Simulation summary

1. V8C7 [P4332, no. 212]: r²SCAN formation energy -0.64 eV per atom
2. Ba3OS2(10-12) slab [P-3m1, no. 164], Ba-terminated, with S beneath: r2SCAN+rVV10 outer atoms move out from slab middle (Ba) -0.15 Å
3. KNa2BO3 [Pmmn], Pm on Na's site: HSE (remark: further charges may be stable; 4f levels left out) transition level above valence band (+2/+1) 3.57 eV, transition level below conduction band (+2/+1) 1.10 eV, transition level above valence band (+1/0) 4.42 eV, transition level below conduction band (+1/0) 0.25 eV
4. SnO2 [Pbcn, no. 60]: r²SCAN computed band gap 1.95 eV [measured: SnO2 (phase not stated): band gap = 3.5 eV (before swift heavy ion irradiation)]
5. Ag2NiScF7 [Imm2, no. 44]: r2SCAN+U energy above hull 13 meV/atom, density 4.94 g/cm³
6. Mn4GaAl3(010) slab [Pmmm, no. 47], Mn2Al2-terminated, with Mn2GaAl beneath and, on the other side, Mn2GaAl-terminated, with Mn2Al2 beneath: r²SCAN mean surface energy 1.68 J/m², mean tensile surface stress averaged over directions 1.1 N/m
7. Gd3Y13O24(001) slab [C2, no. 5], O-terminated, with YO beneath, from the bulk band edges: HSE ionization potential 5.93 eV
8. C7H6CuMo2N4O7(102) slab [P-1, no. 2], O-terminated, with O and OH beneath, from the bulk band edges: r2SCAN+rVV10 electron affinity 4.95 eV
9. LiTlHPO3 [C2], P vacancy: r2SCAN+rVV10 with HSE06 band edges unpaired electrons (charge +1) 2, unpaired electrons (charge 0) 1, unpaired electrons (charge -1) 0.00, unpaired electrons (charge -2) 1, unpaired electrons (charge -3) 0.00
10. Ag6W3O8(TeO3)4 [C2/c, no. 15], missing Ag atom (V(Ag)), site (0.18, 0.18, 0.98), multiplicity 8, Wyckoff letter f: r2SCAN with HSE06 band edges (remark: further charges may be stable) transition level above valence band (0/-1) 0.88 eV, transition level below conduction band (0/-1) 3.00 eV
11. LuBiO3 [Pnma, no. 62], interstitial H (H(i)): DD-RSH-CAM transition level above valence band (+1/-1) 3.06 eV, transition level below conduction band (+1/-1) 1.43 eV
12. La2Cu2O2TeS [P4mm], N on Te's site, in the growth that favours it most: r2SCAN with HSE06 band edges (remark: further charges may be stable) formation energy with Fermi level in mid gap 2.87 eV
13. InP, vacancy-C pair (V(In)–C(P)): r²SCAN (remark: C_P–v_In(0) can rearrange into a lower defect; C_P–v_In can rearrange into a lower defect) transition level above valence band (0/-3) 0.87 eV
14. Ca3HfZr2N6 [C2/m], Zr vacancy, in the growth that favours it most: r2SCAN with HSE06 band edges (remark: further charges may be stable) formation energy with Fermi level in mid gap 6.30 eV
15. Ba(ClO3)2·H2O [C2/c, no. 15], F substitutional on O (F(O)), on the 4e position, fractional coordinates 0, 0.8, 0.25: r2SCAN with HSE06 band edges (remark: further charges may be stable) zero phonon line (hole capture at charge -1) 3.68 eV, relaxation energy (hole capture at charge -1) 1.46 eV, mean phonon energy (hole capture at charge -1) 67 meV, classical barrier to nonradiative capture (hole capture at charge -1) 0.85 eV, emission peak if radiative (hole capture at charge -1) 2.22 eV, emission width at 300 K (hole capture at charge -1) 0.79 eV
16. YNi6Si6(101) slab [P-4b2, no. 117], terminated by 2 Y, with Ni3Si3 beneath: r²SCAN work function 3.74 eV